First-principles data

B2S2O9 [C2]
functional: r²SCAN and r²SCAN+rVV10
largest linear electro-optic coefficient: 0.90 pm/V
maximum electro-optic figure of merit n³r: 3.61 pm/V
max. EO figure of merit n³r/εr (εr parallel to the field): 0.83 pm/V

AlPSe3S [P1]
functional: r²SCAN and r²SCAN+rVV10
largest linear electro-optic coefficient: 7.06 pm/V
maximum electro-optic figure of merit n³r: 101 pm/V
max. EO figure of merit n³r/εr (εr parallel to the field): 12.7 pm/V

Ba3GeO5 [P-43m]
functional: r2SCAN
largest linear electro-optic coefficient: 6.40 pm/V
maximum electro-optic figure of merit n³r: 40.6 pm/V
max. EO figure of merit n³r/εr (εr parallel to the field): 2.55 pm/V
refr. index: 1.851
experiment: Ba3GeO5 (tetragonal): refractive index 1.9 (at 589 nm, least principal value)

monoclinic BIT
functional: r2SCAN
largest linear electro-optic coefficient: 15.3 pm/V
maximum electro-optic figure of merit n³r: 231 pm/V
max. EO figure of merit n³r/εr (εr parallel to the field): 4.56 pm/V

Rb2PbO3 [Cmc2_1]
functional: r2SCAN
largest linear electro-optic coefficient: 3.04 pm/V
maximum electro-optic figure of merit n³r: 18.4 pm/V
max. EO figure of merit n³r/εr (εr parallel to the field): 2.19 pm/V

La3CuSnSe7 [P63]
functional: r²SCAN and r²SCAN+rVV10
largest linear electro-optic coefficient: 1.22 pm/V
maximum electro-optic figure of merit n³r: 28.1 pm/V
max. EO figure of merit n³r/εr (εr parallel to the field): 1.80 pm/V

FeAsP [Pmn2_1]
functional: r2SCAN
largest linear electro-optic coefficient: 0.89 pm/V
maximum electro-optic figure of merit n³r: 84.9 pm/V
max. EO figure of merit n³r/εr (εr parallel to the field): 2.84 pm/V

wurtzite cadmium(II) selenide [P6_3mc]
functional: r²SCAN and r²SCAN+rVV10
largest linear electro-optic coefficient: 4.05 pm/V
maximum electro-optic figure of merit n³r: 66.0 pm/V
max. EO figure of merit n³r/εr (εr parallel to the field): 6.64 pm/V

Ga3O3(AsO4) [R3m]
functional: r2SCAN
largest linear electro-optic coefficient: 2.20 pm/V
maximum electro-optic figure of merit n³r: 14.2 pm/V
max. EO figure of merit n³r/εr (εr parallel to the field): 1.54 pm/V

AgAlO2 [Pna21]
functional: r2SCAN
largest linear electro-optic coefficient: 5.28 pm/V
maximum electro-optic figure of merit n³r: 40.6 pm/V
max. EO figure of merit n³r/εr (εr parallel to the field): 4.45 pm/V

NbCoSn [F-43m]
functional: r2SCAN
largest linear electro-optic coefficient: 2.28 pm/V
maximum electro-optic figure of merit n³r: 234 pm/V
max. EO figure of merit n³r/εr (εr parallel to the field): 6.85 pm/V
refr. index: 4.682

Ba(OH)2·H2O [Pmc2_1]
functional: r²SCAN and r²SCAN+rVV10
largest linear electro-optic coefficient: 0.69 pm/V
maximum electro-optic figure of merit n³r: 3.03 pm/V
max. EO figure of merit n³r/εr (εr parallel to the field): 0.40 pm/V